DFT results

compound & theory & remark & shortest bond from adsorbate F to surface Rh [Å] & Rh-C bond length within the adsorbate [Å] & longest Rh-F bond length within the adsorbate [Å] \\
\hline
Rh(CH₃)F₅/Rh(111) & rev-vdW-DF2 & some starts fell apart, so it may be short-lived & 1.99 & 2.02 & 2.27 \\